Calculations on the Pd_Mg defect in normal spinel MgAl2O4 (each chemical potential set to the energy per atom of the pure element) with DFT-HSE06 (remark: a hybrid suits this metal reservoir poorly; not checked against measurements) yield a formation energy at the VBM for charge state -2 of 17.29 eV.
With r2SCAN with HSE06 band edges, we obtain for the Sc_C defect in Si2CN4 [Aea2] (Δμ_Sc = -4.75 eV, Δμ_C = 0 eV, relative to the elemental phases) (remark: the host itself is unstable; the chemical potentials are unsure; not converged with the cell's size; an unsure finite-size correction; not checked against measurements) a formation energy at the VBM for charge state +3 of 0.93 eV, a formation energy at the VBM for charge state -4 of 24.32 eV and a formation energy at the VBM for charge state -5 of 30.32 eV.
With r2SCAN with HSE06 band edges, we obtain for the O_Se defect in Zn4SeS3 [P-43m] (ordered alloy, at the chemical-potential limit that minimizes the defect formation energy, μ_O = -1.85 eV and μ_Se = -0.27 eV referenced to the elements) (remark: not checked against measurements) a formation energy at the VBM for charge state +2 of 1.60 eV, a formation energy at the VBM for charge state 0 of 0.73 eV, a formation energy at the VBM for charge state -1 of 4.28 eV, a formation energy at the VBM for charge state -2 of 7.66 eV and a formation energy (EF = Eg/2) of 0.73 eV.
Calculations on the Rh_Ca defect in CaF2 [Fm-3m] (each chemical potential set to the energy per atom of the pure element) with DFT-HSE06 (remark: a hybrid suits this metal reservoir poorly; not checked against measurements) yield a formation energy at the VBM for charge state -1 of 14.12 eV, a formation energy at the VBM for charge state -2 of 22.37 eV and a formation energy at the VBM for charge state -3 of 31.02 eV.
Calculations on the Sn_Sb defect in stibnite Sb2S3 (substituting at Wyckoff site 4c with 5 S around it at a mean 2.70 Å, best-case growth environment for doping, Sn at -0.52 eV and Sb at -0.01 eV versus their elemental reservoirs) with r2SCAN+rVV10 with HSE06 band edges (remark: not checked against measurements) yield a formation energy at the VBM for charge state +1 of -0.08 eV, a formation energy at the VBM for charge state 0 of 0.67 eV, a formation energy at the VBM for charge state -1 of 1.24 eV and a formation energy (EF = Eg/2) of 0.33 eV.
With r2SCAN with HSE06 band edges, we obtain for the Mn_Ba defect in tetragonal perovskite BaTiO3 (best-case growth conditions for incorporation, μ_Mn = -1.56 eV and μ_Ba = -4.28 eV with the elemental standard states as zero) (remark: the perfect host is probably unstable at 0 K; not checked against measurements) a formation energy at the VBM for charge state +1 of -1.27 eV and a formation energy (EF = Eg/2) of 0.39 eV.
With r2SCAN with HSE06 band edges, we obtain for the Li_Hf defect in HfZrO4 [P21] (ordered alloy, at the chemical-potential limit that minimizes the defect formation energy, μ_Li = -2.77 eV and μ_Hf = -9.21 eV referenced to the elements) (remark: not checked against measurements) a formation energy at the VBM for charge state +1 of 3.71 eV, a formation energy at the VBM for charge state 0 of 4.58 eV, a formation energy at the VBM for charge state -1 of 5.65 eV, a formation energy at the VBM for charge state -2 of 7.47 eV, a formation energy at the VBM for charge state -3 of 8.85 eV and a formation energy (EF = Eg/2) of 0.29 eV.
Calculations on the Au_Al defect in yttrium aluminum garnet (Y3Al5O12) (at the 24d position, 4 × O at ⟨d⟩ = 1.77 Å, dopant-favourable limit of the growth conditions (Δμ_Au = 0 eV, Δμ_Al = -6.85 eV, zero = pure element)) with r2SCAN with HSE06 band edges (remark: not checked against measurements) yield a formation energy at the VBM for charge state +2 of 1.26 eV, a formation energy at the VBM for charge state +1 of 1.95 eV, a formation energy at the VBM for charge state 0 of 3.59 eV, a formation energy at the VBM for charge state -1 of 6.56 eV, a formation energy at the VBM for charge state -2 of 10.18 eV and a formation energy (EF = Eg/2) of 3.43 eV.